First-principles data

When Bi substituting for Ta in TaSi4C5 (P3m1) (1 in 4) is calculated with DFT-r2SCAN, the density of states within about 0.4 eV of the Fermi energy is 0.164 states/eV per atom.

When a neutral Va_Ti center (4-fold site) in rhombohedral Ti₈CN₄ (R3̄m) (26-atom cell) is calculated with DFT-r2SCAN, the density of states within about 0.4 eV of the Fermi energy is 0.489 states/eV per atom.

When A15 triniobium tin (Pm3̄n) is calculated with DFT-r2SCAN, the density of states within about 0.4 eV of the Fermi energy is 1.109 states/eV per atom.

When a Sn_In center in tetragonal ordered Hf₀.₅Zr₀.₅In₀.₅Al₀.₅ (P4mm) (1 in 8) is calculated with optB88-vdW, the density of states within about 0.4 eV of the Fermi energy is 0.666 states/eV per atom.